Simulation summary

- YTiGe (I4/mmm, no. 139), (100) slab, 4.0 Å film: HSE calculated energy band gap 0.0 eV
- La2SnI2 (P-3m1, no. 164), two-dimensional structure, 3 layers: r2SCAN+D3(BJ) calculated energy band gap 0.4 eV